silicon (001) (clean, 2x1 reconstruction), gain peak (mostly the Si-H stretch of SiH bonded to three Si) in the infrared difference spectrum (after less before, reacting groups only, field normal to the surface, 20 cm-1 line width) of the step BH3(g) → BH2* + H* (at the two atoms of one dimer (bare Si and bare Si)), cell area 2.4 nm² by r2SCAN+rVV10 (remark: not checked against measurements; this method's intensities are noisy on Si and Ge, and weak ones by twofold or more; the product may have lower forms) -> IR intensity gain per cell, expressed as a single line of equal peak height 6.7 km/mol
hydroxylated (-111)-oriented monoclinic HfO2 surface with 2.3 × 10¹⁴ terminal and 2.3 × 10¹⁴ bridging OH per cm², gain peak (mostly the O-H stretch of hydrogen-bonded OH bonded to two Hf; the higher in wavenumber of 2 such) in the infrared difference spectrum (after less before, reacting groups only, field normal to the surface, 20 cm-1 line width) of the step O-H* + HfI4 → O-HfI3* + HI, cell area 1.3 nm² by r2SCAN+rVV10 (remark: not checked against measurements; the product may have lower forms) -> IR intensity gain per cell, expressed as a single line of equal peak height 12 km/mol
α-cristobalite SiO2(101) surface with 4.9 NH2/nm², gain peak (mostly the C-H stretch of CH2 bonded to C and N) in the infrared difference spectrum (after less before, reacting groups only, field normal to the surface, 20 cm-1 line width) of the step N-H* + Hf(NEtMe)4 → N-Hf(NEtMe)3* + HNEtMe, cell area 1.6 nm² by r2SCAN+rVV10 (remark: not checked against measurements; one of several forms of this termination; the product may have lower forms) -> IR intensity gain per cell, expressed as a single line of equal peak height 27 km/mol
Ru(0001) with no preadsorbed species, gain peak (mostly the antisymmetric C-H stretch of CH3 bonded to C) in the infrared difference spectrum (after less before, reacting groups only, field normal to the surface, 20 cm-1 line width) of the step EtSH → SEt* + H* (EtSH dissociates at a bond to H), cell area 1.0 nm² by r2SCAN+rVV10 (remark: not checked against measurements; the product may have lower forms) -> IR intensity gain per cell, expressed as a single line of equal peak height 7.6 km/mol
NH2/NH-terminated β-Si3N4(0001) (6.0 NH2 nm⁻², 6.0 NH nm⁻²), gain peak (mostly the C-O stretch of CO bonded to Mo; the higher in wavenumber of 2 such) in the infrared difference spectrum (after less before, reacting groups only, field normal to the surface, 20 cm-1 line width) of the step Mo(CO)6 → Mo(CO)5* + CO, cell area 1.5 nm² by r2SCAN+rVV10 (remark: not checked against measurements; the product may have lower forms) -> IR intensity gain per cell, expressed as a single line of equal peak height 100 km/mol
OH/H-terminated Ge(100)-(2×1) (one of each per dimer, all OH on the same side of the dimer row), gain peak (mostly the bend of OH bonded to Ge) in the infrared difference spectrum (after less before, reacting groups only, field normal to the surface, 20 cm-1 line width) of the step O-H* + Hf(NEtMe)4 → O-Hf(NEtMe)3* + HNEtMe, cell area 1.3 nm² by r2SCAN+rVV10 (remark: not checked against measurements; this method's intensities are noisy on Si and Ge, and weak ones by twofold or more; the product may have lower forms) -> IR intensity gain per cell, expressed as a single line of equal peak height 18 km/mol
4H-SiC(0001), with one OH on each top Si atom, gain peak (mostly the umbrella of CH3 bonded to Si) in the infrared difference spectrum (after less before, reacting groups only, field normal to the surface, 20 cm-1 line width) of the step O-H* + SiMe3(NMe2) → O-SiMe3* + HNMe2, 1.0 nm² cell by r2SCAN+rVV10 (remark: not checked against measurements; an idealized termination; the product may have lower forms) -> IR intensity gain per cell, expressed as a single line of equal peak height 30 km/mol
clean AlAs(110), gain peak (mostly the symmetric C-H stretch of CH3 bonded to C) in the infrared difference spectrum (after less before, reacting groups only, field normal to the surface, 20 cm-1 line width) of the step AsH2C(CH3)3(g) → AsHC(CH3)3* + H* (at two bonded surface atoms (bare Al and bare As)), cell area 1.4 nm² by r2SCAN+rVV10 (remark: not checked against measurements; the product may have lower forms) -> IR intensity gain per cell, expressed as a single line of equal peak height 44 km/mol
(0001)-oriented α-Al2O3 with a bare surface, gain peak (mostly the C-H stretch of CH3 bonded to N; the 3rd highest in wavenumber of 3 such) in the infrared difference spectrum (after less before, reacting groups only, field normal to the surface, 20 cm-1 line width) of the step SiMe3(NMe2) → SiMe3* + NMe2*, cell area 1.4 nm² by r2SCAN+rVV10 (remark: not checked against measurements; the product may have lower forms) -> IR intensity gain per cell, expressed as a single line of equal peak height 2.7 km/mol
bare AlN(10-10), gain peak (mostly the umbrella of CH3 bonded to Al and Si) in the infrared difference spectrum (after less before, reacting groups only, field normal to the surface, 20 cm-1 line width) of the step SiMe3(NMe2) → SiMe3* + NMe2*, cell area 0.9 nm² by r2SCAN+rVV10 (remark: not checked against measurements; the product may have lower forms) -> IR intensity gain per cell, expressed as a single line of equal peak height 25 km/mol
hydroxylated monoclinic ZrO2(-111), with 4.5 bridging OH per nm², gain peak (mostly the O-H stretch of OH bonded to Hf and Zr) in the infrared difference spectrum (after less before, reacting groups only, field normal to the surface, 20 cm-1 line width) of the step O-H* + HfCl4 → O-HfCl3* + HCl, 1.3 nm² cell by r2SCAN+rVV10 (remark: not checked against measurements; the product may have lower forms) -> IR intensity gain per cell, expressed as a single line of equal peak height 1.5 km/mol
bare Mo(110), gain peak (mostly the scissor of NH2 bonded to two Mo) in the infrared difference spectrum (after less before, reacting groups only, field normal to the surface, 20 cm-1 line width) of the step NH3 → NH2* + H* (NH3 dissociates at a bond to H), 1.1 nm² cell by r2SCAN+rVV10 (remark: not checked against measurements; the product may have lower forms) -> IR intensity gain per cell, expressed as a single line of equal peak height 28 km/mol